Calculated properties

[r²SCAN with HSE06 band edges] ferroelectric LiTaO3 (R3c), interstitial Pt (remark: a lower state may be missing; spin-orbit coupling matters here, and is left out; less sure for a partly filled d or f shell; an unsure finite-size correction; the carriers may be the host's own; a charge may not be stable; the host's gap is unsure; the guest may have taken a host atom's site): transition level (+5/+6) above E_v = 0.56 eV, transition level (+5/+6) below E_c = 4.88 eV, transition level (+4/+5) above E_v = 0.74 eV, transition level (+4/+5) below E_c = 4.70 eV
[HSE] GaInO4Zn (P2/m, #10), pair made of a W dopant on an In site and a Sn dopant on an In site, ordered cations, on the In site with 6 O neighbours (mean 2.19 Å) and the In site with 6 O neighbours (mean 2.19 Å), spin 1 μB at q = +3 and 2 μB at q = +2, metastable configuration at q = +2 (remark: the pair isn't bound at some charges): triple donor level (+2/+3) above E_v = 2.40 eV, triple donor level (+2/+3) below E_c = 0.62 eV
[DD-r²SCAN] 4H-SiC (P63mc), Sc on Si's site next to interstitial C, on the quasi-cubic site of Si, net spin 1 μB at charge 0 and 0 μB at charge -1, in a metastable form at charge -1: acceptor ionization energy (-1/0) = 2.21 eV, acceptor level (-1/0) below E_c = 1.29 eV
[r²SCAN] wurtzite OZn (P63mc, #186), pair made of a Zn vacancy defect and a S dopant on an O site, most stable geometry for each charge state (remark: not checked against measurements): transition level (-2/0) above E_v = 0.71 eV, pressure derivative of the (0/-2) level position above the valence-band maximum = 9 meV/GPa, linear pressure coefficient of E_CBM − ε(0/-2) = 2 meV/GPa
[HISS] cubic O3Y2, F dopant on an O site, net magnetization 1 μB (q = 0), 0 μB (q = -1), metastable geometry for q = 0 (remark: it has rearranged away from the named sites; this method missed its lab check): acceptor ionization energy (-1/0) = 5.35 eV, acceptor level (-1/0) below E_c = 1.07 eV
[HSE] ordered GeSe0.75S0.25 (P-1, #2), Ti in an interstitial position, alloy with ordered site occupancies (remark: a lower state may be missing; less sure for a partly filled d or f shell; a charge may not be stable; this method missed its lab check): double donor level (+1/+2) above E_v = 0.93 eV, double donor level (+1/+2) below E_c = 0.53 eV, donor level (0/+1) above E_v = 0.96 eV, donor ionization energy (0/+1) = 0.51 eV, acceptor ionization energy (-1/0) = 1.08 eV, acceptor level (-1/0) below E_c = 0.38 eV
[HSE] zircon-type O4SiZr, Ta dopant on a Zr site (remark: spin-orbit coupling matters here, and is left out; less sure for a partly filled d or f shell; the carriers may be the host's own; a charge may not be stable; the host's gap may be too narrow; this method missed its lab check): acceptor ionization energy (-1/0) = 6.31 eV, acceptor level (-1/0) below E_c = 0.15 eV
[r²SCAN with HSE06 band edges] ordered Mg0.5Zn0.5O (Pmc21, #26), Nb dopant on a Zn site, alloy with ordered site occupancies (remark: less sure for a partly filled d or f shell; an unsure finite-size correction; the host's gap may be too narrow): triple donor level (+2/+3) above E_v = 2.28 eV, triple donor level (+2/+3) below E_c = 1.58 eV, double donor level (+1/+2) above E_v = 3.33 eV, double donor level (+1/+2) below E_c = 0.54 eV